DFT results

HSEsol predicts that a (11-20)-oriented surface of hexagonal CaHg2 in #191 (12.2 Å thick layer) has a work function of 3.94 eV.

DFT-LDA gives a bismuth substitutional on palladium in cubic Pd3In in #221 (1-in-24 replacement) a substitution energy of -0.20 eV.

HSE06 hybrid DFT gives a (010)-oriented surface of monoclinic Ca3Ni2Ga3 in #12 (10.2 Å thick layer) (remark: doubtful) a density of states within about 0.2 eV of the Fermi level of 0.351 states/eV per atom.

AM05 predicts that orthorhombic SrCaPd2Ag2 in #44 has a density of states within about 0.4 eV of the Fermi level of 0.339 states/eV per atom.

r²SCAN+SOC predicts that a (100)-oriented surface of tetragonal Ti2Ge in #129 (11.0 Å thick layer) (remark: doubtful: it includes the strain energy of another functional's geometry) has a surface energy of 2.16 J/m².

HSE06@PBE predicts that the (010) surface of Ga6PAs5 in Cm (17.9 Å film) has a calculated band gap of 1.51 eV.

HISS gives a gold substitutional on palladium (next to 10 Pd and 2 Sn) in rhombohedral Pd5Sn in #155 (1-in-20 replacement) a density of states within about 0.4 eV of the Fermi level of 0.353 states/eV per atom.

r2SCAN meta-GGA gives a (001)-oriented surface of scheelite GdNbO4 (5.5 Å thick layer) (remark: doubtful: it includes the strain energy of another functional's geometry) a surface energy of 0.92 J/m².

DFT-LDA predicts that monoclinic MgAu8Al2 in #12 has a density of states within about 0.4 eV of the Fermi level of 0.245 states/eV per atom.

r2SCAN meta-GGA gives a neutral Rh-on-Ni antisite in Mg4Rh3Ni in R-3m (32-atom cell, from the pure elements) a defect formation energy of -0.54 eV.

r2SCAN meta-GGA gives a zinc substitutional on aluminum in tetragonal Co3PtAl4 in #123 (1-in-16 replacement) a density of states within about 0.4 eV of the Fermi level of 0.453 states/eV per atom.

DFT-LDA gives B substituting for Ge in Ni2GeO4 in Fd-3m (1 in 4) a net spin moment of the cell of 17 μB and a largest spin moment on one atom of 1.563 μB.

DFT-LDA predicts that a (100)-oriented surface of tetragonal Zr3S in #82 (10.7 Å thick layer) has a work function of 3.68 eV.

r2SCAN meta-GGA predicts that a neutral arsenic-on-indium antisite (next to 2 As and 2 P) in triclinic In2Ga4P3As3 in #1 (24-atom cell, μi = μi(pure element)) has a defect formation energy of 1.90 eV.

HSEsol gives a film, in (10-10) orientation, of Hf6ZnSn2 (slab thickness of about 13 Å, indexed in the ordered cell, Sn atoms nearest the surface replaced with Pb) a work function of 4.09 eV.

v2-sregTM gives a (010)-oriented surface of orthorhombic CrMoAs2 in #26 (12.5 Å thick layer) a density of states within about 0.2 eV of the Fermi level of 0.833 states/eV per atom.

PBEsol+DMFT gives tetragonal Mn3CuAl4 in #123 a largest lasting moment of a d shell in the paramagnet of 2.262 μB and a largest instantaneous moment of a d shell of 2.761 μB.

WC predicts that tetragonal CaMg6Y in #123 has a density of states within about 0.4 eV of the Fermi level of 0.759 states/eV per atom.

rSCAN predicts that a silicon substitutional on arsenic in hexagonal Ca5As3 in #193 (Si doping level: 16.7%) has a density of states within about 0.4 eV of the Fermi level of 0.229 states/eV per atom.

r²SCAN+D3(BJ) predicts that monoclinic ZrSn2S2Se4 in #8 has a volume of 25.3 Å³ per atom.

DFT (PBEsol) predicts that the (100) surface of LaNbPO in P4/nmm (10.0 Å film) has a density of states within about 0.2 eV of the Fermi level of 0.548 states/eV per atom.

DFT (PBEsol) predicts that a neutral missing fluorine atom (site 6 of 6) in triclinic TlHSnF6 in #1 (periodic cell with 36 atoms) has a mean outward shift of the defect site's first shell of neighbours of -0.354 Å and a largest shift of a host atom of 1.476 Å.

DFT (PBEsol) predicts that a zinc substitutional on aluminum in tetragonal RhPt2CuAl8 in #89 (1-in-16 replacement) has a substitution energy of 0.55 eV.

DFT (PBEsol) gives orthorhombic YTiPd6 in #25 a volume of 15.7 Å³ per atom.